Calculated properties

We ran PBEsol on HfNb2Si6 (C222) and found that its lowest Γ-point phonon frequency excluding acoustic modes (imaginary reported as negative) is 107.7 cm-1, its total EPC strength λ is 0.236 and its conduction-electron mean free path at 300 K is 16.16 nm.

When ScC2 (P6/mmm) is calculated with PET-OMAD-S (machine-learned potential) (remark: doubtful: it relaxed to a cell whose proportions differ from the given one's by over 8%), the lowest Γ-point phonon frequency excluding acoustic modes (imaginary reported as negative) is 303.8 cm-1.

When RbAgH2I4 (I222) is calculated with PBEsol, the lowest Γ-point phonon frequency excluding acoustic modes (imaginary reported as negative) is 17.96 cm-1, the ⟨ε∞⟩ is 4.232 and the orientationally averaged refractive index in the long-wavelength limit is 2.057.

When Al3BN3Sb (P3m1) is calculated with HSE06, the lowest Γ-point phonon frequency excluding acoustic modes (imaginary reported as negative) is 51.64 cm-1.

When BaCaSr4In2O2 (I4/mmm) (+3.38% shear strain between [001] and [100]) is calculated with HSE06, the lowest Γ-point phonon frequency excluding acoustic modes (imaginary reported as negative) is 20.45 cm-1.

We ran HISS on SnFe3Ge2 (P6/mmm) (-1.5% uniaxial strain along [11-20]) and found that its lowest Γ-point phonon frequency excluding acoustic modes (imaginary reported as negative) is 49.71 cm-1.

When Zr3Sc2Zn (P4/mmm) is calculated with PET-OMat-S (machine-learned potential), the lowest Γ-point phonon frequency excluding acoustic modes (imaginary reported as negative) is 74.51 cm-1.

When Hf3ZrGe4Sb4 (I4mm) is calculated with PET-OMat-S (machine-learned potential), the lowest Γ-point phonon frequency excluding acoustic modes (imaginary reported as negative) is 74.97 cm-1.

We ran r2SCAN on Ga2AlP2As (Cm) (+0.8% uniaxial strain along [100]) and found that its lowest Γ-point phonon frequency excluding acoustic modes (imaginary reported as negative) is 70.14 cm-1, its ⟨ε∞⟩ is 9.190 and its orientationally averaged refractive index in the long-wavelength limit is 3.031.

When Mg2STe (P3m1) (+1.5% biaxial strain in the (0001) plane) is calculated with HSE06, the lowest Γ-point phonon frequency excluding acoustic modes (imaginary reported as negative) is 68.79 cm-1.

We ran LDA on Ga4B2As3Sb3 (P3m1) and found that its lowest Γ-point phonon frequency excluding acoustic modes (imaginary reported as negative) is 33.96 cm-1.

We ran r2SCAN on Zr2P2O (C2/m) (-3% biaxial strain in the (100) plane) and found that its lowest Γ-point phonon frequency excluding acoustic modes (imaginary reported as negative) is 109.3 cm-1.

We ran rev-vdW-DF2 on LaIrZn (P-6m2) (+1.6% uniaxial strain along [1-100]) and found that its lowest Γ-point phonon frequency excluding acoustic modes (imaginary reported as negative) is 64.51 cm-1.

When Ti4SnGeAs2Te4 (I-42m) (at 3 GPa) is calculated with rVV10, the lowest Γ-point phonon frequency excluding acoustic modes (imaginary reported as negative) is 66.43 cm-1.

When MnCo2Ga3 (P4/mmm) is calculated with PBEsol, the lowest Γ-point phonon frequency excluding acoustic modes (imaginary reported as negative) is 116.2 cm-1.

When TiMoSSe3 (P3m1) (-0.8% biaxial strain in the (0001) plane) is calculated with rVV10, the lowest Γ-point phonon frequency excluding acoustic modes (imaginary reported as negative) is 23.00 cm-1.